Calculated properties

| Crystal | System | Functional | Remark | Indium 3d core-level binding energy minus its mean value in the film without defects [eV] |
|---|---|---|---|---|
| amorphous InGaZnO4 of low density (4.75 g/cm³) | In atom (neighbours O at 2.05, 2.06, 2.10 and 2.11 Å; nearest metal Zn at 3.07 Å; 2.53 Å from the defect) at an O vacancy (charge +2; the missing O was bonded to 1 In, 1 Ga and 1 Zn; nearest metals Ga at 2.1 Å, In at 2.5 Å, Zn at 2.5 Å, In at 3.3 Å and Ga at 3.4 Å) | LAK ΔSCF on r²SCAN geometries | not checked against measurements; a learned potential made the glass; without the cell's charged background, about 0.2 eV higher per unit of positive charge | 0.78 |